Within r²SCAN on HSE06 geometries, the C–C complex (C_Si–C_Si) in 4H-carborundum (4H polytype, charge +1, spin 1/2, on the quasi-cubic site of Si and the quasi-cubic site of Si, about C1 symmetry, nucleus: C with 3 C at 1.52 to 1.53 Å, part of the defect, 2.73 Å from the atom with the most spin) is found to have a ∫(ρ↑ − ρ↓) dV over the atom's Voronoi cell of -0.017 electrons.
The Al–Te complex (Al_Si–Te_Si) in Si (elemental silicon) (charge 0, spin 1/2, about C3v symmetry, nucleus: Si with 4 Si at 2.35 to 2.36 Å, 3.64 Å from the atom with the most spin, mean of 6 alike) was studied in r²SCAN on HSE06 geometries (remark: the cell is far too small for this state), where its ∫(ρ↑ − ρ↓) dV over the atom's Voronoi cell equals 0.011 electrons.
Within r²SCAN on HSE06 geometries, the Ba–S complex (Ba_Hf–S_O) in baddeleyite-type hafnium dioxide (charge +1, spin 1/2, on the O site with 3 Hf at a mean 2.08 Å, about C1 symmetry, nucleus: Ba with 7 O at 2.34 to 3.36 Å and 1 S at 2.84 Å, part of the defect, 2.84 Å from the atom with the most spin) (remark: this charge is never the stable one) is found to have a ∫(ρ↑ − ρ↓) dV over the atom's Voronoi cell of 0.024 electrons.
Se on O's site in monoclinic ZrO2 in P21/c (charge -1, spin 1/2, on the O site with 3 Zr at a mean 2.09 Å, about C1 symmetry, nucleus: Zr with 7 O at 2.06 to 2.31 Å, 5.59 Å from the atom with the most spin) was studied in DFT-HSE06, where its ∫(ρ↑ − ρ↓) dV over the atom's Voronoi cell equals 0.004 electrons, its site-projected net spin of s character (PAW sphere) equals 0.001 electrons and its integrated d spin density inside the atomic PAW sphere equals 0.003 electrons.
Within PBEsol on HSE06 geometries, the Ti–H complex (Ti_Hf–H_i) in HfZrO4 (hafnium zirconate) in Pc (polar orthorhombic phase, Hf and Zr in alternate (001) planes, charge 0, spin 1/2, about C1 symmetry, nucleus: Zr with 7 O at 2.04 to 2.26 Å, 3.33 Å from the atom with the most spin) is found to have a ∫(ρ↑ − ρ↓) dV over the atom's Voronoi cell of 0.013 electrons.
Within r²SCAN on HSE06 geometries, the N–Si complex (N_Ge–Si_Ge) in Ge (germanium) (at the measured lattice, charge 0, spin 1/2, about Cs symmetry, nucleus: Ge with 4 Ge at 2.45 Å, 4.0 Å from the atom with the most spin, mean of 2 alike) is found to have a ∫(ρ↑ − ρ↓) dV over the atom's Voronoi cell of 0.036 electrons.
Within DFT-HSE06, the C–Hf complex (C_Al–Hf_Al) in alpha-aluminium oxide in R-3c (charge +1, spin 1/2, about C3 symmetry, nucleus: Al with 6 O at 1.77 to 2.21 Å, 3.0 Å from the atom with the most spin, mean of 3 alike) (remark: this charge is never the stable one) is found to have a ∫(ρ↑ − ρ↓) dV over the atom's Voronoi cell of 0.003 electrons, a site-projected net spin of s character (PAW sphere) of 0.001 electrons and a PAW-sphere p spin population of the atom of 0.001 electrons.
Pb at the Si position in beta-trisilicon tetranitride in P63/m (charge -1, spin 1/2, about Cs symmetry, nucleus: Si with 4 N at 1.65 to 1.76 Å, 3.04 Å from the atom with the most spin, mean of 2 alike) was studied in PBEsol on HSE06 geometries (remark: this charge is never the stable one), where its ∫(ρ↑ − ρ↓) dV over the atom's Voronoi cell equals 0.005 electrons.
Within r²SCAN on HSE06 geometries, Y on Al's site next to Zr on Al's site in wurtzite AlN in P63mc (charge 0, spin 1/2, about Cs symmetry, nucleus: Al with 4 N at 1.86 to 1.90 Å, 3.21 Å from the atom with the most spin, mean of 2 alike) is found to have a ∫(ρ↑ − ρ↓) dV over the atom's Voronoi cell of 0.007 electrons.
Ga on Sn's site next to Ga on Sn's site in rutile SnO2 in P42/mnm (charge -1, spin 1/2, about Cs symmetry, nucleus: Sn with 6 O at 2.06 to 2.09 Å, 4.76 Å from the atom with the most spin, mean of 2 alike) was studied in DD-PBE0 on HSE06 geometries, where its ∫(ρ↑ − ρ↓) dV over the atom's Voronoi cell equals 0.000 electrons.
Within PBEsol on HSE06 geometries, the N–Sn complex (N_As–Sn_Ga) in GaAs (gallium(III) arsenide) (charge 0, spin 1/2, about C3v symmetry, nucleus: Ga with 4 As at 2.45 to 2.46 Å, 6.47 Å from the atom with the most spin, mean of 3 alike) (remark: a mean over unlike nuclei or directions) is found to have a ∫(ρ↑ − ρ↓) dV over the atom's Voronoi cell of 0.019 electrons.
A substitutional Na atom in cubic diamond (carbon) (charge -1, spin 1, about C2v symmetry, nucleus: C with 3 C at 1.47 to 1.48 Å and 1 Na at 1.87 Å, with the most spin, mean of 2 alike) was studied in r²SCAN on HSE06 geometries, where its ∫(ρ↑ − ρ↓) dV over the atom's Voronoi cell equals 0.578 electrons.
Ca on Ga's site next to Si on Ga's site in wurtzite GaN in P63mc (charge +1, spin 1/2, about C1 symmetry, nucleus: Si with 4 N at 1.73 to 1.80 Å, part of the defect, 5.36 Å from the atom with the most spin) was studied in DD-PBE0 on HSE06 geometries, where its ∫(ρ↑ − ρ↓) dV over the atom's Voronoi cell equals 0.000 electrons.